DFT results

Q: What does DFT-PBE give for a Ga_Si center (next to 3 Si and 1 Sn) in Si2GeSn (P3m1) (doped with 12.5% gallium)?
A: The density of states within about 0.4 eV of the Fermi level is 0.142 states/eV per atom.

Task: estimate the DFT-r2SCAN result for a neutral Ti vacancy (site 1 of 3) in Ti3NbC2 (Imm2) (24-atom cell).
Answer: density of states within about 0.4 eV of the Fermi level 0.545 states/eV per atom

Task: estimate the MACE-MPA-0 (machine-learned potential) result for H2YGaO4 (Pm).
Answer: transverse speed of sound in a polycrystal 3.273 km/s and elastic Debye temperature 505.3 K

Task: estimate the DFT-r2SCAN result for Hf2GeN4 (Imma).
Answer: volume 12.2 Å³/atom

Q: What does PET-OMAD-S (machine-learned potential) give for a neutral V_Nb center in NbWS3Se (P3m1) (24-atom supercell, referenced to the pure elements) (remark: doubtful: it includes the strain energy of another functional's geometry)?
A: The formation energy is 5.92 eV.

Task: estimate the WC result for TaW2Mo(001) (C2/c) (film thickness 6.8 Å).
Answer: density of states within about 0.2 eV of the Fermi level 0.947 states/eV per atom

Q: What does DFT-r2SCAN give for CsBiRe2O8 (P-3m1)?
A: The volume is 21.9 Å³/atom.

Q: What does DFT-HSE06 give for an As_Se center (next to 3 Zn) in a sheet of ZnBi2Se4 (doped with 25% arsenic) (remark: doubtful: the moment doesn't fit the electron count, so bands are partly filled on this k-mesh)?
A: The calculated widest gap near the Fermi level is 0.668 eV, the calculated gap between filled and empty levels is 0.000 eV, the net spin moment of the cell is 0.874 μB and the largest spin moment on one atom is 0.301 μB.

Task: estimate the DFT-PBE result for rock-salt titanium mononitride.
Answer: density of states within about 0.2 eV of the Fermi level 0.408 states/eV per atom and mean Fermi velocity 7.249 10⁵ m/s

Task: estimate the DFT-PBEsol result for SnCoO2 (R-3m).
Answer: lattice constant a 2.969 Å and lattice constant c 19.00 Å

Task: estimate the DFT-PBE result for Y2ScNbO7(010) (Cm) (film thickness 14.4 Å).
Answer: mean distance to the nearest neighbour 1.966 Å, distance between the film's outermost nuclei 13.03 Å and shortest distance between two atoms 1.819 Å

Task: estimate the DFT (LDA) result for a neutral N interstitial in AlN (F-43m) (54-atom cell, Al-rich) (remark: doubtful: it includes the strain energy of another functional's geometry).
Answer: formation energy 7.59 eV

Task: estimate the r2SCAN+rVV10 result for a sheet of WSSe (P-3m1) (4 layers).
Answer: electron affinity 4.43 eV

Task: estimate the DFT-PBEsol result for Nb3Cr3Ga2 (R32) (remark: doubtful).
Answer: density of states within about 0.4 eV of the Fermi level 1.051 states/eV per atom

Task: estimate the DFT-PBEsol result for a neutral Si_i center in BaPtSi3 (I4mm) (cell size N_atoms = 25).
Answer: largest shift of a host atom 0.677 Å

Task: estimate the PW91 result for a neutral V_Ge center (site 5 of 9) in Ge9Sn (R3m) (supercell of 30 atoms, under tin-rich conditions) (remark: doubtful: it includes the strain energy of another functional's geometry).
Answer: formation energy 1.96 eV